CuInCl4 [C2/m, No. 12]
functional: PBE+D3(BJ)
average of the 6 shortest interatomic distances from the Cu site: 2.549 angstrom

CuH4GaO4 [P2/m, No. 10]
functional: PBE+D3(BJ)
average of the 6 shortest interatomic distances from the Cu site: 2.266 angstrom

thortveitite-type copper(II) pyroarsenate
functional: PBEsol
average of the 6 shortest interatomic distances from the Cu site: 2.185 angstrom

Li3Cu2SbO6 [C2/m, No. 12]
functional: LDA
average of the 6 shortest interatomic distances from the Cu site: 2.128 angstrom

Mg4CdCuO6 [P2/m]
functional: LDA
average of the 6 shortest interatomic distances from the Cu site: 2.207 angstrom